DFT results

substitutional hydrogen on an oxygen site, H_O, in amorphous indium gallium tin oxide (In:Ga:Sn = 1:1:1) (q = +1, H–Sn = 1.84 Å, H–In = 2.02 Å, nearest O at 2.53 Å from H) was studied in DFT-r2SCAN (remark: a learned potential made the glass; this method's wavenumbers just missed their lab check), where its frequency of the highest harmonic H mode equals 1429 1/cm and its Bader net charge on hydrogen equals -0.45 e.